Calculations on As₂In₆N₃P in P31m with PET-MAD-S 1.6 (machine-learned potential) yield a lowest zone-center optical phonon frequency (negative if imaginary) of 64.85 cm⁻¹.

Calculations on GaN₅Y₄ in Immm (using the Sc₄GaN₅ cell parameters) with SevenNet-0 (machine-learned potential) yield a lowest zone-center optical phonon frequency (negative if imaginary) of 122.4 cm⁻¹.

Calculations on GaHI in Immm with r²SCAN yield a lowest zone-center optical phonon frequency (negative if imaginary) of 33.71 cm⁻¹, an average electronic part of the relative permittivity of 4.930 and a zero-frequency electronic refractive index (directional average) of 2.220.

With r²SCAN, we obtain for Al₂Hf₆Pt in P6̄2m (-3% equibiaxial strain in (112̄0), other strain components zero) a lowest zone-center optical phonon frequency (negative if imaginary) of 85.53 cm⁻¹.

With HSE, we obtain for Nb₂TaTi in Pmmm a lowest zone-center optical phonon frequency (negative if imaginary) of 62.99 cm⁻¹.

Calculations on L12 CoPt₃ (biaxial ε∥ = +1.5%, (001) plane) with PET-OMat-S (machine-learned potential) yield a lowest zone-center optical phonon frequency (negative if imaginary) of 96.00 cm⁻¹.

Calculations on TiSeTe in P-3m1 with r2SCAN+rVV10 yield a lowest zone-center optical phonon frequency (negative if imaginary) of 27.04 cm⁻¹.

Calculations on Ga₂I₄Se in I4/mmm with GGA-PBEsol yield a lowest zone-center optical phonon frequency (negative if imaginary) of 23.35 cm⁻¹.